Compound	Space group	Case	Functional	Remark	Result
W on Hf's site near the interface of amorphous HfO2 on monolayer WSe2	-	1.8 Å into the amorphous HfO2 from interface 1, at a site bonded to 5 O	HSE06+D3(BJ)	one site in one model; one charge is only metastable; includes a wider rearrangement of the stack; not converged with the cell's size; this method missed its lab check	Fermi level above the amorphous HfO<sub>2</sub> VBM at which charge states 0 and -2 have equal formation energy 4.15 eV; E<sub>c</sub> − E(0/-2), amorphous HfO<sub>2</sub> 1.40 eV; E<sub>t</sub> − E<sub>V</sub> (-1/-2, ML WSe<sub>2</sub>) 1.76 eV; (-1/-2) transition level below the conduction band minimum of monolayer WSe<sub>2</sub> -0.01 eV; Fermi level above the amorphous HfO<sub>2</sub> VBM at which charge states -1 and -2 have equal formation energy 4.11 eV; E<sub>c</sub> − E(-1/-2), amorphous HfO<sub>2</sub> 1.44 eV
C	Fd-3m	v<sub>C</sub>-Si<sub>C</sub>, charge -1, spin 1/2, about C2h symmetry, nucleus: C with 4 C at 1.54 to 1.56 Å, 2.49 Å from the atom with the most spin, mean of 4 alike	r²SCAN on HSE06 geometries	-	site spin magnetisation (Voronoi-cell integration) 0.011 electrons
α-BeO	-	B<sub>Be</sub>, charge -3, atom: O with 1 B at 1.38 Å and 2 Be at 1.53 to 1.57 Å, 1.4 Å from the defect	r²SCAN ΔSCF	such values missed their lab check	O 1s core-electron binding energy shift (ΔCEBE) relative to the pristine lattice -2.75 eV; O 1s initial-state CLS vs. defect-free bulk -2.54 eV; final-state contribution to the O 1s core-level shift relative to the perfect crystal -0.21 eV
NbN	P-6m2	Cd diffusion by exchange with a vacancy, substitutional on the Nb site, paired with V_Nb	r2SCAN meta-GGA	-	QTAIM (Bader) net atomic charge of Cd at the saddle point 0.89 e; Cd magnetic moment at the saddle point 0.06 μB; saddle-point relaxation volume 1.3 Å^3; minimum Cd-N distance at the transition state 2.30 Å; minimum Cd-Nb distance at the transition state 2.85 Å
monoclinic ZrO<sub>2</sub>	-	Mo<sub>i</sub>, under the most favourable growth conditions for the dopant, Δμ_Mo = 0 eV relative to the elemental phase	r²SCAN with HSE06 band edges	a lower state may be missing; not checked against measurements	defect formation energy ΔH<sub>D</sub>,q (q = -1, E<sub>F</sub> = E<sub>V</sub>) 10.04 eV; defect formation energy ΔH<sub>D</sub>,q (q = -2, E<sub>F</sub> = E<sub>V</sub>) 14.97 eV
P21/c ZrO<sub>2</sub> with S substituting for 1.56% of the anions	-	σ = 0, Zr<sub>32</sub>O<sub>63</sub>S supercell	r2SCAN meta-GGA	not checked against measurements	pseudocubic short-axis length 5.156 Å; intermediate edge length of the pseudocubic cell 5.266 Å; long-axis lattice parameter of the pseudocubic cell 5.294 Å
polar orthorhombic Hf<sub>0.25</sub>Zr<sub>0.75</sub>O<sub>2</sub> (space group 29) with cation-site Y at 6.25% and compensating O vacancies on 1.56% of the O sublattice	-	unstressed, disorder represented by a single Zr<sub>23</sub>Hf<sub>7</sub>Y<sub>2</sub>O<sub>63</sub> quasirandom cell	DFT (PBEsol)	not checked against measurements	direction-averaged optical permittivity 5.33
solid Ru(C11H19Si)2 (C11H19Si has SMILES CC1(C)C=C[C-]([Si](C)(C)C)C=C1)	-	hypothetical molecular crystal isostructural with its iron counterpart, space group P21/c, 8 formula units per primitive cell	rev-vdW-DF2	-	calculated density 1.311 g cm⁻³; unique-axis lattice constant 11.162 Å